r2SCAN+rVV10 run on mercury(II) bromide [#164], two-dimensional crystal, 3-layer stack finished: electron affinity = 5.1 eV